Calculated properties

Calculations on a Zn atom (neighbours O at 1.86, 1.92, 2.05 and 2.28 Å; nearest metal Ga at 2.73 Å; 1.53 Å from the defect) at an O vacancy (charge +2; the missing O was bonded to 2 Ga and 1 Zn; nearest metals Zn at 1.5 Å, Ga at 2.1 Å, Ga at 2.9 Å, Zn at 3.1 Å and Ga at 3.3 Å) in amorphous Ga-Zn-O with Ga:Zn = 1:1 with LAK ΔSCF on r²SCAN geometries (remark: not checked against measurements; a learned potential made the glass; includes a lasting rearrangement of the glass; without the cell's charged background, about 0.2 eV higher per unit of positive charge) yield a core-level Zn 2p binding-energy shift (relative to its element's mean in the defect-free film) of 0.56 eV. Calculations on a Zn atom (with a share of the trapped electrons; neighbours O at 1.94, 2.01 and 2.22 Å; nearest metal Zn at 2.32 Å; 2.02 Å from the defect) at an O vacancy holding one H (charge -1; as H on metal; the missing O was bonded to 5 Zn; nearest metals Zn at 2.0 Å, Zn at 2.0 Å, Zn at 2.2 Å, Zn at 2.4 Å and Zn at 2.5 Å) in amorphous Ga-Zn-O with Ga:Zn = 1:5 with r²SCAN ΔSCF (remark: not checked against measurements; a learned potential made the glass; it may ionize in a larger cell; metals trap two of the electrons, and in HSE06 such forms are almost never as stable as charge +1; without the cell's charged background, about 0.2 eV higher per unit of positive charge) yield a core-level Zn 2p binding-energy shift (relative to its element's mean in the defect-free film) of -0.53 eV. Calculations on a Zn atom (neighbours O at 1.92, 1.93 and 1.95 Å; H at 1.68 Å; nearest metal In at 2.99 Å; 1.68 Å from the defect) at an O vacancy holding two H (charge 0; as two H on metals; the missing O was bonded to 2 In and 1 Zn; nearest metals Zn at 1.8 Å, In at 1.9 Å, In at 2.4 Å, In at 3.1 Å and Zn at 3.6 Å) in amorphous In-Zn-O with In:Zn = 1:2 with r²SCAN ΔSCF (remark: not checked against measurements; a learned potential made the glass) yield a core-level Zn 2p binding-energy shift (relative to its element's mean in the defect-free film) of 0.36 eV. Calculations on a Zn atom (neighbours O at 1.97, 2.02, 2.04 and 2.11 Å; nearest metal In at 3.12 Å) in amorphous In-Zn-O with In:Zn = 5:1 (quenched structure 5, no defects) with r²SCAN ΔSCF (remark: not checked against measurements; a learned potential made the glass) yield a core-level Zn 2p binding-energy shift (relative to its element's mean in the defect-free film) of 0.46 eV. With HSE06 ΔSCF on r²SCAN geometries, we obtain for a Zn atom (with a share of the trapped electrons; neighbours O at 1.97, 2.04 and 2.36 Å; nearest metal Zn at 2.51 Å; 1.59 Å from the defect) at an O vacancy with one H 2.2 Å away (charge -1; as H on metal; the missing O was bonded to 1 In and 3 Zn; the metals nearest to the vacant site are Zn at 1.6 Å, In at 1.9 Å, Zn at 2.1 Å, Zn at 2.2 Å and Zn at 3.2 Å) in amorphous In-Zn-O with In:Zn = 1:3 (remark: not checked against measurements; a learned potential made the glass; the structure isn't a minimum in HSE06; it may ionize in a larger cell; metals trap two of the electrons, and in HSE06 such forms are almost never as stable as charge +1; without the cell's charged background, about 0.2 eV higher per unit of positive charge) a core-level Zn 2p binding-energy shift (relative to its element's mean in the defect-free film) of 0.19 eV. Calculations on a Zn atom (neighbours O at 1.81, 1.88 and 1.98 Å; nearest metal In at 2.94 Å; 2.48 Å from the defect) at an O vacancy (charge +2; the missing O was bonded to 2 In and 1 Zn; nearest metals In at 2.4 Å, Zn at 2.5 Å, In at 2.6 Å, In at 3.3 Å and In at 3.6 Å) in a-InGaZnO (In:Ga:Zn = 10:1:1) with LAK ΔSCF on r²SCAN geometries (remark: not checked against measurements; a learned potential made the glass; the structure isn't a minimum in HSE06; includes a lasting rearrangement of the glass; without the cell's charged background, about 0.2 eV higher per unit of positive charge) yield a core-level Zn 2p binding-energy shift (relative to its element's mean in the defect-free film) of 0.56 eV. With r²SCAN ΔSCF, we obtain for a Zn atom (with a share of the trapped electrons; neighbours O at 2.00, 2.02 and 2.05 Å; nearest metal Zn at 2.53 Å; 1.69 Å from the defect) at an O vacancy (charge 0; the missing O was bonded to 1 Ga and 3 Zn; nearest metals Zn at 1.7 Å, Zn at 1.7 Å, Zn at 1.9 Å, Ga at 2.1 Å and Ga at 3.3 Å) in a-InGaZnO (In:Ga:Zn = 1:3:6) (remark: not checked against measurements; a learned potential made the glass) a core-level Zn 2p binding-energy shift (relative to its element's mean in the defect-free film) of -0.06 eV. With LAK ΔSCF on r²SCAN geometries, we obtain for a Zn atom (with a share of the trapped electrons; neighbours O at 1.98, 2.02 and 2.09 Å; nearest metal Ga at 2.37 Å; 3.27 Å from the defect) at interstitial H (charge -1; as a hydroxyl; nearest metals Ga at 2.4 Å, Ga at 2.4 Å, Ga at 2.6 Å, Ga at 2.9 Å and Ga at 3.0 Å) in amorphous Ga-Zn-O with Ga:Zn = 2:1 (remark: not checked against measurements; a learned potential made the glass; metals trap two of the electrons; includes a lasting rearrangement of the glass; without the cell's charged background, about 0.2 eV higher per unit of positive charge) a core-level Zn 2p binding-energy shift (relative to its element's mean in the defect-free film) of -0.27 eV. Calculations on a Zn atom (with a share of the trapped electrons; neighbours O at 1.91 and 1.93 Å; nearest metal In at 2.61 Å; 1.48 Å from the defect) at an O vacancy with one H 3.6 Å away (charge -1; as H on metal; the missing O was bonded to 2 In and 1 Ga; the metals nearest to the vacant site are Zn at 1.5 Å, In at 1.9 Å, Zn at 2.1 Å, Zn at 2.6 Å and Ga at 3.0 Å) in a-InGaZnO₄ model prepared by cooling at 270 K/ps with r²SCAN ΔSCF (remark: not checked against measurements; a learned potential made the glass; metals trap two of the electrons, and in HSE06 such forms are almost never as stable as charge +1; includes a lasting rearrangement of the glass; without the cell's charged background, about 0.2 eV higher per unit of positive charge) yield a core-level Zn 2p binding-energy shift (relative to its element's mean in the defect-free film) of 0.42 eV. Calculations on a Zn atom (neighbours O at 2.01, 2.01 and 2.08 Å; H at 1.73 Å; nearest metal Zn at 3.05 Å; 1.73 Å from the defect) at an O vacancy holding one H (charge +1; as H on metal; the missing O was bonded to 2 In and 2 Zn; nearest metals Zn at 2.0 Å, In at 2.3 Å, In at 2.3 Å, Zn at 3.0 Å and Zn at 3.1 Å) in amorphous In-Ga-Zn oxide (In:Ga:Zn = 2:1:3) with r²SCAN ΔSCF (remark: not checked against measurements; a learned potential made the glass; without the cell's charged background, about 0.2 eV higher per unit of positive charge) yield a core-level Zn 2p binding-energy shift (relative to its element's mean in the defect-free film) of 0.57 eV. With LAK ΔSCF on r²SCAN geometries, we obtain for a Zn atom (neighbours O at 1.89, 1.90 and 1.95 Å; nearest metal Zn at 2.83 Å; 2.84 Å from the defect) at an O vacancy (charge +2; the missing O was bonded to 4 Zn; nearest metals Zn at 2.2 Å, Zn at 2.6 Å, Zn at 2.8 Å, Ga at 3.1 Å and Zn at 3.3 Å) in amorphous Ga-Zn-O with Ga:Zn = 1:2 (remark: not checked against measurements; a learned potential made the glass; includes a lasting rearrangement of the glass; without the cell's charged background, about 0.2 eV higher per unit of positive charge) a core-level Zn 2p binding-energy shift (relative to its element's mean in the defect-free film) of 0.23 eV. Calculations on interstitial H in zinc-blende ZnSe (F-43m) (charge +1, atom: Zn with 3 Se at 2.37 Å, 2.1 Å from the defect) with HSE06 ΔSCF on r²SCAN geometries (remark: such values missed their lab check, which had only other elements) yield a core-level Zn 2p binding-energy shift (relative to the perfect crystal) of 0.98 eV. Calculations on a Zn atom (neighbours O at 1.91, 1.98, 2.07, 2.07 and 2.19 Å; nearest metal Zn at 2.83 Å) in a-InGaZnO (In:Ga:Zn = 1:1:4) (quenched structure 6, no defects) with LAK ΔSCF on r²SCAN geometries (remark: not checked against measurements; a learned potential made the glass) yield a core-level Zn 2p binding-energy shift (relative to its element's mean in the defect-free film) of -0.54 eV.